- ordered Sn<sub>0.5</sub>Ge<sub>1.5</sub>SiN<sub>4</sub> in Imm2, +1% isotropic strain within the (001) plane: DFT (PBEsol) energy relative to the unstrained cell 2.005 meV/atom, mean in-plane stress, positive in tension 3.622 GPa
- ordered Mg<sub>0.75</sub>Cd<sub>0.25</sub>O in Pm-3m, +2% isotropic strain within the (110) plane: DFT (PBEsol) energy relative to the unstrained cell 7.658 meV/atom, mean in-plane stress, positive in tension 5.897 GPa
- Ir6Pt in R-3m, -0.5% uniaxial strain along [0001]: PET-OMat-S (machine-learned potential) energy relative to the unstrained cell 0.611 meV/atom, uniaxial stress, positive in tension -2.621 GPa
- ordered Mg<sub>0.5</sub>Zn<sub>0.5</sub>GeO<sub>3</sub> in R3, uniaxially strained by -1.6% along [11-20]: DFT (PBEsol) energy relative to the unstrained cell 2.197 meV/atom, uniaxial stress, positive in tension -4.370 GPa
- ordered GeS<sub>0.5</sub>Se<sub>1.5</sub> in C2, +1.2% isotropic strain within the (001) plane: SevenNet-0 (machine-learned potential) energy relative to the unstrained cell 0.678 meV/atom, mean in-plane stress, positive in tension 0.313 GPa
- hcp copper, +3% biaxial (11-20) strain at constant perpendicular cell length: DFT (PBEsol) (remark: doubtful) energy relative to the unstrained cell 16.37 meV/atom, mean in-plane stress, positive in tension 9.470 GPa
- ordered W<sub>0.2</sub>Mo<sub>0.8</sub> in I4/m, +0.5% isotropic strain within the (100) plane: PET-OMat-S (machine-learned potential) energy relative to the unstrained cell 1.065 meV/atom, mean in-plane stress, positive in tension 2.163 GPa
- MgPb4SSe4 in I4mm, +2.4% biaxial strain in the (110) plane: MACE-MPA-0 (machine-learned potential) energy relative to the unstrained cell 8.299 meV/atom, mean in-plane stress, positive in tension 1.743 GPa
- Ta<sub>2</sub>BaLi<sub>2</sub>O<sub>7</sub> in I4/mmm, uniaxially strained by +1.5% along [110]: PET-OMat-S (machine-learned potential) energy relative to the unstrained cell 2.024 meV/atom, uniaxial stress, positive in tension 3.465 GPa
- NiO (nickel(II) oxide) in P4<sub>2</sub>/mmc, uniaxially strained by -1% along [100]: DFT (PBE) energy relative to the unstrained cell 0.690 meV/atom, uniaxial stress, positive in tension -2.203 GPa
- Nb<sub>2</sub>SnBaO<sub>6</sub> in P4/mmm, -3% isotropic strain within the (001) plane: SevenNet-0 (machine-learned potential) energy relative to the unstrained cell 27.91 meV/atom, mean in-plane stress, positive in tension -11.26 GPa
- SnS<sub>2</sub> (tin disulfide), 2D sheet, uniaxially strained by +1% along a shortest lattice vector: DFT (PBE) energy relative to the unstrained cell 0.791 meV/atom, uniaxial stress, positive in tension 0.627 N/m
- SnF<sub>2</sub>Br<sub>2</sub> in Cmmm, +2.4% isotropic strain within the (010) plane: rVV10 energy relative to the unstrained cell 10.32 meV/atom, mean in-plane stress, positive in tension 2.309 GPa
- NiGd in Cmcm, uniaxially strained by -1.2% along [001]: MACE-MPA-0 (machine-learned potential) energy relative to the unstrained cell 0.329 meV/atom, uniaxial stress, positive in tension -0.417 GPa
- BN in Fmm2, +1.2% biaxial strain in the (010) plane: GFN1-xTB (tight binding) energy relative to the unstrained cell 8.635 meV/atom, mean in-plane stress, positive in tension 12.07 GPa
- NbZrHf<sub>2</sub>O<sub>8</sub> in Pmm2, uniaxially strained by +1.5% along [100]: DFT (PBE) energy relative to the unstrained cell 1.763 meV/atom, uniaxial stress, positive in tension 3.417 GPa
- ordered NbAs<sub>0.25</sub>P<sub>0.75</sub> in C2, -0.8% isotropic strain within the (001) plane: DFT (PBEsol) energy relative to the unstrained cell 3.089 meV/atom, mean in-plane stress, positive in tension -3.765 GPa
- SnGeSi<sub>4</sub> in Imm2, -2.25% isotropic strain within the (001) plane: GFN1-xTB (tight binding) energy relative to the unstrained cell 8.285 meV/atom, mean in-plane stress, positive in tension -2.510 GPa
- GaAl<sub>5</sub>N<sub>6</sub> in P31m, uniaxially strained by -1.5% along [0001]: DFT (PBEsol) energy relative to the unstrained cell 2.449 meV/atom, uniaxial stress, positive in tension -4.740 GPa
- cubic LaAlO3 in Pm-3m, -1.5% biaxial strain in the (110) plane: DFT (PBEsol) energy relative to the unstrained cell 7.501 meV/atom, mean in-plane stress, positive in tension -7.333 GPa
- InSc<sub>4</sub>YN<sub>6</sub> in Amm2, -1.2% isotropic strain within the (001) plane: DFT (PBEsol) energy relative to the unstrained cell 2.885 meV/atom, mean in-plane stress, positive in tension -2.597 GPa
- ordered In<sub>0.5</sub>Ga<sub>0.25</sub>Al<sub>0.25</sub>Sb<sub>0.25</sub>As<sub>0.75</sub> in Cm, uniaxially strained by -3% along [100]: DFT (PBEsol) energy relative to the unstrained cell 7.360 meV/atom, uniaxial stress, positive in tension -2.743 GPa
- ordered Sn<sub>0.25</sub>Ge<sub>0.75</sub>Se in Cm, +2.25% shear, axes [001] and [010]: DFT (PBEsol) energy relative to the unstrained cell 1.861 meV/atom, shear stress 1.266 GPa
- Hg2Zn5S6Se in R3m, -1.5% biaxial strain in the (0001) plane: Stillinger-Weber (force field) energy relative to the unstrained cell 3.305 meV/atom, mean in-plane stress, positive in tension -1.558 GPa
- ordered In<sub>0.5</sub>Al<sub>0.5</sub>GaO<sub>3</sub> in R3, uniaxially strained by +3% along [1-100]: PET-MAD-S 1.6+D3(BJ) (machine-learned potential) energy relative to the unstrained cell 7.390 meV/atom, uniaxial stress, positive in tension 7.786 GPa
- MgCd2Zn3Se6 in P31m, +2.4% uniaxial strain along [1-100], other dimensions held: PET-OMAD-S+D3(BJ) (machine-learned potential) energy relative to the unstrained cell 3.451 meV/atom, uniaxial stress, positive in tension 1.888 GPa
- ordered In<sub>0.5</sub>Ga<sub>0.5</sub>P<sub>0.5</sub>As<sub>0.5</sub> in P3m1, +3% biaxial (0001) strain at constant perpendicular cell length: GFN1-xTB (tight binding) energy relative to the unstrained cell 18.51 meV/atom, mean in-plane stress, positive in tension 3.759 GPa
- Sb<sub>2</sub>Se<sub>2</sub>Te in R-3m, +3% biaxial (0001) strain at constant perpendicular cell length: PBE+D3 energy relative to the unstrained cell 16.09 meV/atom, mean in-plane stress, positive in tension 2.782 GPa
- NiAs-type aluminum phosphide, -0.5% isotropic strain within the (0001) plane: GFN1-xTB (tight binding) energy relative to the unstrained cell 0.313 meV/atom, mean in-plane stress, positive in tension -0.624 GPa
- Ni<sub>2</sub>CoTeO<sub>6</sub> in R3, +1.5% isotropic strain within the (0001) plane: PET-OMat-S (machine-learned potential) energy relative to the unstrained cell 4.605 meV/atom, mean in-plane stress, positive in tension 4.492 GPa
- Cd<sub>6</sub>Se<sub>5</sub>Te in Cm, +1.6% biaxial (100) strain at constant perpendicular cell length: bond-order (force field) energy relative to the unstrained cell 4.824 meV/atom, mean in-plane stress, positive in tension 1.650 GPa
- SnCd<sub>7</sub> in P4/mmm, +3% shear, axes [001] and [100]: DFT (PBEsol) (remark: doubtful) energy relative to the unstrained cell -0.656 meV/atom